Calculated properties

crystal	symmetry	system	method	remark	result
amorphous SiO2 surface bearing 4.1 OH groups per nm²	-	MoO2Cl2 adsorbed on a full inhibitor layer of trimethoxy(phenyl)silane (bound by SiPh(OMe)3 + H* → SiC8H11O2* + CH4O; 2.1 per nm²), 1.45 nm² cell, gas at 10 Pa	transition-state theory on r2SCAN+rVV10	not checked against measurements; one patch of a glass that a learned potential made; the slab has a lower form; with estimated vibrations	log10 of the equilibrium fractional coverage by the intact molecule at 400 °C, ignoring reactions -8.4
Hf-substituted wurtzite AlN (cation-site fraction 6.25%) with compensating cation vacancies (cation-site fraction 2.08%)	-	stress-free, one quasi-random Al44Hf3N48 cell	hybrid DFT (HSE06)	the same calculation in r2SCAN+rVV10 missed its lab check	εxx^∞ (x ⊥ c) 4.30; optical dielectric constant along the c-axis 4.48
β-Si3N4(0001) with 6.0 NH2 and 6.0 NH per nm²	-	reaction N-H* + N-Si(SiCl3)Cl2* → (N)2Si(SiCl3)Cl* + HCl (later ligand exchange; following N-H* + Si2Cl6 → N-Si(SiCl3)Cl2* + HCl; the grafted Si is bonded to one NH of the surface; SiCl3 = trichlorosilyl), 1.50 nm² cell	rev-vdW-DF2//r2SCAN+rVV10	r2SCAN+rVV10 missed its lab check on barriers; may be largely strain; the saddle may be that of another motion	ΔE‡ 1.54 eV
monoclinic HfO2	P21/c	W on Hf's site, charge -2, spin 1, about C1 symmetry, nucleus: O with 2 Hf at 2.01 to 2.04 Å and 1 W at 2.05 Å, 2.05 Å from the atom with the most spin	DD-PBE0 on HSE06 geometries	this charge is never the stable one	isotropic ¹⁷O HFCC -2.99 MHz; oxygen-17 anisotropic hyperfine constant b, defined by A∥ = a + 2b 3.76 MHz; ¹⁷O quadrupole coupling constant 1.87 MHz; integrated spin magnetization in the atom's Voronoi volume 0.096 electrons
ZrCo3B2	R-3m	r2SCAN structure	DFT (PBEsol)	-	(ρ₀λ)_a, constant mean free path 29.1 ×10⁻¹⁶ Ω m²; resistivity–mean free path product for transport along c, constant-λ approximation 9.71 ×10⁻¹⁶ Ω m²; resistivity times electron mean free path (same λ for all states, from the directional mean of the conductivity) 17.5 ×10⁻¹⁶ Ω m²
the gas-phase reaction Ag(dmamp) → Ag + dmamp	-	dmamp: 1-dimethylamino-2-methyl-2-propoxo	CCSD(T)//PBE0-D3(BJ)	not checked against measurements; the program warned about an electronic state	bond dissociation enthalpy (BDE) at 298 K 237.7 kJ mol⁻¹
c-silicon	-	defect pair of a substitutional Au dopant and a F interstitial defect, charge +1, spin 1/2, about Cs symmetry, nucleus: Si with 4 Si at 2.35 to 2.36 Å, 3.69 Å from the atom with the most spin, mean of 2 alike	r2SCAN on HSE06 geometries	-	integrated spin magnetization in the atom's Voronoi volume 0.022 electrons
elementary step CCHC* + * → CCC* + H* on Al3Ta(110) with Al termination	-	-	RPBE//rev-vdW-DF2	-	activation energy (Ea) relative to the adsorbed reactant state 1.47 eV
reaction Ru(C2H5)Cp(CO)2* → Ru(C2H5)Cp(CO)* + CO* on Ru(0001) precovered with 10.1 H per nm²	-	1.59 nm² cell	optB88-vdW//rev-vdW-DF2	the same calculation in rev-vdW-DF2 missed its lab check on clean surfaces' barriers; the search may have missed a lower arrangement of the layer	activation energy (Ea) relative to the adsorbed reactant state 0.15 eV; saddle-point energy with respect to the gaseous reactant -2.23 eV; transition-state destabilisation relative to the clean surface, both energies referenced to the gas (positive = less stable) 0.36 eV
gas-phase reaction NbI4 → NbI3 + I	-	-	ωB97M(2)//PBE0-D3(BJ)	not checked against measurements	bond dissociation enthalpy (BDE) at 298 K 279.0 kJ mol⁻¹
bare copper(111)	-	reaction imidazole → N2C3H3* + H* (by N-H scission), 0.88 nm² cell, gas at 10 Pa	transition-state theory on optB88-vdW//r2SCAN+rVV10	r2SCAN+rVV10 missed its lab check on sticking probabilities; assumes that the H is carried off; with estimated vibrations	log10 of the net rate per site in s⁻¹ at 150 °C, for this reaction in the absence of competing ones -5.3; log10 of the net rate per site in s⁻¹ at 250 °C, for this reaction in the absence of competing ones -4.2; log10 of the net rate per site in s⁻¹ at 350 °C, for this reaction in the absence of competing ones -3.5; log10 of the net rate per site in s⁻¹ at 450 °C, for this reaction in the absence of competing ones -2.9
amorphous In-Ga-Zn-O (In:Ga:Zn = 4:1:1)	-	O atom (of a hydroxyl; neighbours In at 2.13 Å (which has 5 O), In at 2.37 Å (5 O), In at 2.45 Å (6 O); H at 0.980 Å; 0.98 Å from the defect) at interstitial H (charge -1; as a hydroxyl; nearest metals In at 2.4 Å, Zn at 2.5 Å, In at 2.5 Å, In at 2.8 Å and In at 2.9 Å)	r2SCAN ΔSCF	a learned potential made the glass; metals trap two of the electrons, and in HSE06 such forms are almost never as stable as charge +1; includes a lasting rearrangement of the glass; without the cell's charged background, about 0.2 eV higher per unit of positive charge	O 1s chemical shift in binding energy, referenced to the average of all O sites in the defect-free film 1.29 eV
AbC BaC-stacked antiparallel heterobilayer of PtSe2 on HfSe2	-	sites lettered from the bottom, anions in capitals, strained to a common lattice	r2SCAN+rVV10	not checked against measurements	valence-band maximum (VBM) energy referenced to the upper vacuum level, at a fraction 0.24 of the path from Γ to K -5.934 eV; contribution of layer 1 from the bottom to the valence band maximum 21 %; contribution of layer 2 from the bottom to the valence band maximum 79 %; EC(M) − E_vac,top -5.172 eV; fraction of the CBM probability density in layer 1 from the bottom 99 %; fraction of the CBM probability density in layer 2 from the bottom 1 %
amorphous In-Ga-Zn oxide (In:Ga:Zn = 10:1:1)	-	In atom (bonded to 6 O; 3.82 Å from the defect) at interstitial H (charge +1; as a hydroxyl; nearest metals Zn at 2.2 Å, In at 2.5 Å, In at 2.6 Å, In at 2.7 Å and In at 2.9 Å)	DFT (r2SCAN)	not checked against measurements; a learned potential made the glass; without the cell's charged background, about 0.2 eV higher per unit of positive charge; with the core hole its sign may differ	initial-state In 1s core-level shift (CLS) from the mean In binding energy in the defect-free film -0.25 eV; ΔEB(In 1s, initial state) with respect to the same site in the defect-free cell 0.10 eV
reaction Mo(CH2CHCH2)Cp(CO)2* + O* → Mo(CH2CHCH2)(CO)2* + cyclo[CH(O)CHCHCHCH]* on Mo(110)	-	-	rev-vdW-DF2	this method missed its lab check; the saddle is only one stage's, and another may be higher; DFT didn't follow the whole path	Ea relative to separately adsorbed reactants 3.47 eV
amorphous In-Ga-Zn-O (In:Ga:Zn = 2:1:1)	-	Zn atom (with a share of the trapped electrons; neighbours O at 1.88 and 2.03 Å; H at 1.76 Å; nearest metal In at 2.68 Å; 1.47 Å from the defect) at an O vacancy holding one H (charge -1; as H on metal; the missing O was bonded to 2 In and 2 Zn; nearest metals Zn at 1.5 Å, In at 2.1 Å, In at 2.2 Å, Zn at 2.4 Å and In at 3.4 Å)	HSE06 on r2SCAN geometries	such values missed their lab check; a learned potential made the glass; it may ionize in a larger cell; metals trap two of the electrons, and in HSE06 such forms are almost never as stable as charge +1	⁶⁷Zn quadrupole coupling constant (C_Q) -17.8 MHz; electric field gradient asymmetry parameter 0.76
bare monoclinic ZrO2(-111)	-	surface Zr atom (bonded to 6 O, and to Cl of the adsorbate; 1.4 Å below the adsorbate-free surface's top heavy atom; one of 4 alike) beside the adsorbed product of the step HfCl3* → HfCl2* + Cl* (earlier: HfCl4 dissociates at its bond to Cl), coverage 0.75 per nm²	PBEsol ΔSCF on r2SCAN+rVV10 geometries	its lab check passed, but had no case like this; the product may have lower forms; less sure for a transition metal in a compound	Zr 3d5/2 core-level shift with respect to the substrate line 0.15 eV
gas-phase reaction Mo(MeCp)(CO)2(NO) + Si(NH2)4 → Mo(NH2)(CO)2(NO) + Si(NH2)3(cyclo[C(CH3)CHCHCHCH])	-	second reactant: a molecular model of an amino group; surface modeled: silicon nitride	ωB97M-V//ωB97X-D3(BJ)	not checked against measurements; another of the model's groups binds in the highest saddle, which may lie too low	enthalpy of the singlet transition state for step 2 of 2 relative to the separated reactants at 298 K 143.7 kJ mol⁻¹
an isolated pair of neutral Sc and Cr atoms	-	lowest electronic state found	scalar-relativistic r2SCAN	-	E(HOMO) at a distance of 1.1 Å -3.26 eV; E(HOMO) at a distance of 1.2 Å -2.56 eV; E(HOMO) at a distance of 1.3 Å -2.13 eV; E(HOMO) at a distance of 1.4 Å -2.97 eV; E(HOMO) at a distance of 1.5 Å -3.18 eV; E(HOMO) at a distance of 1.6 Å -3.46 eV
clean (0001)-oriented α-Al2O3 surface	-	surface Al atom (bonded to 3 O, and to C of the adsorbate; 0.4 Å above the adsorbate-free surface's top heavy atom) beside intact adsorbed hexafluorobutadiene, coverage 0.73 per nm²	r2SCAN ΔSCF on r2SCAN+rVV10 geometries	its lab check passed, but had no case like this	Al 2p3/2 core-level shift with respect to the substrate line -1.06 eV; Al 2p3/2 core-level shift excluding final-state screening, relative to the same line of the substrate -1.24 eV; core-hole screening contribution to the Al 2p3/2 BE shift relative to the substrate signal 0.18 eV
elementary step *MoOI → *MoO + *I on tetragonal-phase MoSi2(110) with mixed Mo/Si termination	-	-	r2SCAN+rVV10//rev-vdW-DF2	this method puts whole depositions too far uphill	ΔrE for separately adsorbed species 1.31 eV
diamond-cubic germanium	Fd-3m	H interstitial defect, in the lowest form on its migration path	DFT (r2SCAN)	this method missed its lab check	trace of the relaxation volume tensor for q = -1, EF at the VBM 4.5 Å3; relaxation volume for q = -1, EF at the CBM -2.9 Å3
amorphous Ta2O5 surface bearing 4.7 OH groups per nm²	-	full inhibitor layer of aniline (bound by aniline + OH* → C6H6N* + H2O), 1.27 nm² cell, 3.9 molecules per nm²	optB88-vdW//r2SCAN+rVV10	r2SCAN+rVV10 missed its lab check on layers' densities and losses; one patch of a glass that a learned potential made; the full layer is unfavourable at 200 °C and 100 Pa; the slab has a lower form	mean reaction energy, ΔE_rxn, per molecule -0.01 eV; reaction energy for reinstating the most weakly bound molecule in the layer 0.18 eV
first transition state in the aqueous oxidation of the Si-Ge bond of SiH(GeH3)F-GeH3 (a cluster model of SiGe) by peracetic acid	-	3 further explicit waters, etchant at 1 mol/L, multistep oxidation; at this point: Si-O forms and H transfer	ωB97M-V/SMD//B3LYP-D4	-	WBI(Si–Ge_leaving) 0.93; IAO charge on the central Si atom 0.82 e; net atomic charge of the leaving Ge from IAO population analysis 0.18 e; Wiberg bond order (WBO) of the forming silicon–oxygen bond 0.30